First-principles data

Within mBEEF, Fe substituting for Sb (next to 3 Se and 3 Te) in Sb2Se2Te in R3m (1 in 14) (remark: doubtful: it includes the strain energy of another functional's geometry) is found to have an energy of substitution of 0.39 eV. Sulfur-site bromine in HfTaS2Se2 in C2/m (1 out of 12) was studied in r2SCAN+SOC (remark: doubtful: it includes the strain energy of another functional's geometry), where its energy of substitution equals -0.16 eV. Within optB88-vdW, Co substituting for Rh in Ca2Rh3Pt in R-3m (1 in 12) (remark: doubtful: it includes the strain energy of another functional's geometry) is found to have an energy of substitution of 0.69 eV. Tin-site chromium in Ta3Sn intermetallic in Pm-3n (1 out of 8) was studied in MACE-MPA-0 (machine-learned potential), where its energy of substitution equals 0.87 eV. Within r2SCAN+SOC, tantalum-site zirconium in TaW3 intermetallic in P4/mmm (1 out of 8) (remark: doubtful: it includes the strain energy of another functional's geometry) is found to have an energy of substitution of 0.93 eV. Within rVV10, tin-site aluminum (site 2 of 5) in tin zinc oxide (Sn7ZnO8) in Amm2 (1 out of 14) is found to have an energy of substitution of -1.43 eV. Within DFT (r2SCAN), tellurium-site selenium in hafnium telluride (Hf3Te) in P1 (1 out of 8) is found to have an energy of substitution of -0.79 eV. Within BEEF-vdW, Lu substituting for Mo (site 1 of 2) in beta′-MoO3 in P21/c (1 in 8) (remark: doubtful: it includes the strain energy of another functional's geometry) is found to have an energy of substitution of 2.00 eV. C substituting for N in Ga4NP2As in Pm (1 in 4) was studied in DFT (PBEsol), where its energy of substitution equals 1.66 eV. Germanium-site bismuth in ordered Mg2Si0.25Ge0.75 in Pm-3m (1 out of 6) was studied in DFT (r2SCAN), where its energy of substitution equals 0.75 eV. Within DFT (PBEsol), arsenic-site germanium in ruthenium palladium arsenide (RuPdAs) in F-43m (1 out of 16) is found to have an energy of substitution of 0.04 eV. Within r2SCAN+D3(BJ), rubidium-site cesium in rubidium lithium telluride (RbLiTe) in P4/nmm (1 out of 16) is found to have an energy of substitution of 0.04 eV. Within DFT (PBEsol), magnesium-site indium in SrMg2Rh intermetallic in Cmcm (1 out of 16) is found to have an energy of substitution of -0.52 eV. Chromium-site beryllium in Cr2GaC MAX phase (1 out of 16) was studied in r2SCAN+rVV10 (remark: doubtful), where its energy of substitution equals -0.85 eV. Vanadium-site chromium in tetragonal ZnV2O4 (1 out of 8) was studied in OFR2 (remark: doubtful: it includes the strain energy of another functional's geometry), where its energy of substitution equals 0.83 eV. Carbon-site phosphorus in magnesium titanium carbide (MgTi2C) in R3m (1 out of 7) was studied in r2SCAN+D3(BJ), where its energy of substitution equals 0.49 eV. Aluminum-site indium (site 1 of 2) in aluminum zirconium carbide (Al4Zr2C5) in C2/m (1 out of 12) was studied in DFT (r2SCAN), where its energy of substitution equals 3.10 eV. Calcium-site lanthanum in Ca2Pd4Ge3Si in C222 (1 out of 6) was studied in DFT (r2SCAN), where its energy of substitution equals -0.90 eV. Within DFT (PBEsol), In substituting for Zn in CaZnHf2N4 in Cmcm (1 in 4) is found to have an energy of substitution of 2.44 eV. Gallium-site antimony in chalcopyrite CuGaTe2 (1 out of 10) was studied in PET-OMat-S+D3(BJ) (machine-learned potential), where its energy of substitution equals 1.71 eV. Within DFT (PBEsol), cadmium-site aluminum (site 3 of 4) in ordered CdSe0.5Te0.5 in Cm (1 out of 16) is found to have an energy of substitution of 0.52 eV. Within hybrid DFT (HSE06), palladium-site zinc in yttrium cobalt palladium carbide (Y2CoPdC) in P4/mmm (1 out of 6) is found to have an energy of substitution of 1.11 eV. Gold-site lithium in Sr2AuZn5 intermetallic in P21/m (1 out of 4) was studied in DFT (r2SCAN), where its energy of substitution equals 1.57 eV. Aluminum-site iridium (site 2 of 3) in MoAl5 intermetallic in P6322 (1 out of 40) was studied in DFT-LDA (remark: doubtful: it includes the strain energy of another functional's geometry), where its energy of substitution equals -0.19 eV.